Calculated properties

At the r²SCAN with HSE06 band edges level, Bi deposited on c-BN(001) (remark: this method failed its lab check) shows a barrier height Φ_Bn of 3.03 eV and a barrier height Φ_Bp of 2.75 eV.
According to HSE06+SOC, the AlSb–In0.5Al0.5As0.625Sb0.375 heterointerface on InAs(001) has an electron barrier from the first layer into the second layer of -0.579 eV, a hole barrier from the first layer into the second layer of 0.153 eV, a calculated energy gap of the first layer of 1.419 eV and a calculated energy gap of the second layer of 0.993 eV.
According to r2SCAN meta-GGA, Se in place of Si at the interface of NiSi(001) on Si(001) (1.12×10¹⁴ per cm²) (remark: a nearly equal site gives another shift; an idealized interface; this method failed its lab check) has a Φ_Bn of 0.54 eV and a p-type Schottky barrier height of 0.24 eV.
At the r²SCAN+rVV10 level, Fm-3m Cu(110) on Fm-3m HfO2(110) shows a shortest interatomic distance across the interface of 1.98 angstrom and an interface dipole potential step ΔV of 1.68 eV.
According to r2SCAN meta-GGA, crystalline W3VC4 in contact with a-HfO2, with 2 O/nm² at the interface (remark: a learned potential made the glass; this method failed its lab check) has an eWF of 4.833 eV.
At the r²SCAN+rVV10 with HSE06 band edges level, Al3Sc(111) on 4H-type SiC(11−20) shows a barrier height Φ_Bn of 1.34 eV.
At the r²SCAN+rVV10 with HSE06 band edges level, Pnma IrGe(101)/P63/mmc InSe(0001) (remark: this method failed a lab check: a barrier's change between two metals on one substrate) shows a barrier height Φ_Bn of 0.03 eV and a barrier height Φ_Bp of 1.10 eV.
At the r²SCAN+rVV10 level, Pb(111) on Zr-terminated CaZrO3(010) shows an equilibrium interfacial distance d_0 of 2.64 angstrom.
At the a dielectric-dependent hybrid+SOC level, the β-Al0.5Ga1.5O3–β-Al1.25In0.5Ga0.25O3 heterointerface on β-Al0.25Ga1.75O3(001) shows an electron barrier from the first layer into the second layer of 0.066 eV, a calculated energy gap of the first layer of 5.478 eV and a calculated energy gap of the second layer of 5.601 eV.
At the r²SCAN+rVV10 level, I-42d ZnSnSb2(100) deposited on I-42d AgInTe2(001), lattice match 2 (remark: not checked against measurements) shows a hole barrier from the film into the substrate of 0.16 eV and an electron barrier from the substrate into the film of -0.17 eV.
At the r²SCAN with HSE06 band edges level, Er3Si5 deposited on Si(110), with W segregated at the interface (remark: this method failed its lab check; 4f levels left out) shows a barrier height Φ_Bn of 0.53 eV and a barrier height Φ_Bp of 0.59 eV.
According to r²SCAN with HSE06's opening, a-SiO2/largely crystalline HfO2 with a dipole layer of mixed oxide, 50% Cs plus 50% Te (remark: a learned potential made the glass) has a calculated band gap E_g of the slab of 3.993 eV.
At the r²SCAN+rVV10 with HSE06 band edges level, I41md NbP(101)/P-3m1 MgAl2C2(0001) (remark: this method failed a lab check: a barrier's change between two metals on one substrate) shows a barrier height Φ_Bn of 1.52 eV and a barrier height Φ_Bp of 1.01 eV.
According to r²SCAN+rVV10, a Fm-3m ScSb(100)/P63/mmc InSe(0001) junction has a shortest interatomic distance across the interface of 3.53 angstrom and an interface dipole potential step ΔV of -0.04 eV.
According to r2SCAN meta-GGA, crystalline Nb3HfC4 in contact with a-Al2O3, with 2 O/nm² at the interface (remark: a learned potential made the glass) has a vacuum work function of the separated metal slab of 5.402 eV and an unrelaxed W_sep of 2.947 J m-2.
According to r²SCAN with HSE06 band edges, Na deposited on GaSb(100) (remark: this method failed a lab check: a barrier's change between two contacts on one III–V crystal; this method failed a lab check: a barrier's change between two nitrides or other such compounds on Si or Ge) has a barrier height Φ_Bn of 0.04 eV and a barrier height Φ_Bp of 0.49 eV.